Q: What does r2SCAN+rVV10 give for an S atom (bonded to N and Si of the surface; accepting an H bond from N) of reacted atomic S (turned into H2NS (with NH2 from the slab, on Si)) on β-Si3N4 (0001) facet functionalized with NH2 at 6.0/nm² and NH at 6.0/nm² (coverage 0.67 per nm²) (remark: other products may be lower)?
A: The bond length between adsorbate S and surface N is 1.77 Å, the bond length between adsorbate S and surface Si is 2.19 Å, the H-to-acceptor distance in the hydrogen bond received from nitrogen is 2.64 Å and the height above the topmost non-hydrogen atom of the adsorbate-free surface is 0.4 Å.